Computed values

- (101̄2)-oriented PI₃ surface [P6₃]: r2SCAN surface energy 0.04 J/m2
- (011̄2)-oriented MgLi₅SbTe₂ surface [P3m1]: r2SCAN+rVV10 surface energy 0.48 J/m2
- (102)-oriented CoO₂H surface [Pnma], ISPIN = 1: r2SCAN+rVV10 surface energy 1.31 J/m2
- (110)-oriented VInO₄ surface [Pnc2]: r2SCAN surface energy 1.01 J/m2
- (0001)-oriented InZnSbTe surface [R3m]: r2SCAN+rVV10 surface energy 0.27 J/m2
- (101̄1)-oriented RaNaP surface [P6₃/mmc]: r2SCAN (remark: perhaps lowered by a distortion) surface energy 0.49 J/m2
- (011̄1)-oriented BeMnCaP₂ surface [P3̄m1]: r2SCAN surface energy 0.81 J/m2
- (110)-oriented CrMg₂O₄ surface [Fd3̄m]: r2SCAN surface energy 1.67 J/m2
- GaSn4Sb [P63mc], (11-21) surface: r2SCAN+rVV10 surface energy 0.68 J/m2
- (101̄3)-oriented Nb₃₃B₆N₁₄ surface [P321]: r2SCAN surface energy 2.78 J/m2
- (191)-oriented Pt₅NiCo₃ surface [Cmcm]: r2SCAN surface energy 1.81 J/m2
- Sc3Pt4In [Pmma], (111) surface: r2SCAN surface energy 1.32 J/m2
- (0001)-oriented Ir₂YBa₄LiO₁₂ surface [R3̄m]: r2SCAN (remark: may be polar) surface energy 0.79 J/m2
- (211)-oriented Al₄CuCo₃ surface [Im3̄m]: r2SCAN surface energy 2.26 J/m2
- (021)-oriented Ti₉K₈Te₁₈ surface [Cm]: r2SCAN+rVV10 surface energy 0.40 J/m2
- α-NiS [P63/mmc], (11-21) surface: r2SCAN (remark: may be polar) surface energy 0.96 J/m2
- (010)-oriented Si₃N₄ surface [Pmn2₁]: r2SCAN surface energy 2.38 J/m2; vs lab value: Si3N4 (phase not stated): mean surface energy = 1.8 J/m² (powder, clean, not oxidised)
- (110)-oriented Cs₂SiAs₂ surface [Ibam]: r2SCAN surface energy 0.14 J/m2
- (101̄0)-oriented RhYSb surface [P6̄2m]: r2SCAN surface energy 1.13 J/m2
- (112̄0)-oriented Fe₂Nb surface [P6₂22]: r2SCAN+rVV10 surface energy 2.57 J/m2
- AcVGe3 [P63/mmc], (11-20) surface: PBEsol surface energy 1.26 J/m2
- (101̄1)-oriented Sn₃MnLi₂O₈ surface [R3̄m], terminated at a different atomic plane: r2SCAN+U surface energy 0.75 J/m2
- (001)-oriented Tc₂SrRb₂O₅F₂ surface [I4/mmm]: r2SCAN surface energy 0.12 J/m2
- (101̄0)-oriented Fe₆Mn₂Ta surface [R3̄]: r2SCAN surface energy 2.34 J/m2
- (210)-oriented Zn₅Ni₈Ti₃ surface [Pm3̄m], ISPIN = 1: PBEsol surface energy 2.18 J/m2
- (010)-oriented GaBa₃As₃ surface [Pnma]: r2SCAN surface energy 0.39 J/m2
- (001)-oriented HgAgSiF₇ surface [I2₁2₁2₁]: r2SCAN (remark: may be polar) surface energy 0.41 J/m2
- MgB4O6F2 [P41212], (104) surface: r2SCAN+rVV10 surface energy 0.87 J/m2
- (012)-oriented MgB₂O₄ surface [P2₁/c]: r2SCAN surface energy 1.18 J/m2
- Mn2Cu [Fmmm], (100) surface: r2SCAN surface energy 1.69 J/m2
- (011̄2)-oriented Fe₈NbZr₂Sc surface [P3m1]: r2SCAN+rVV10 surface energy 2.74 J/m2
- (0001)-oriented In₂BaGe₆As₂ surface [R3̄m]: r2SCAN surface energy 0.87 J/m2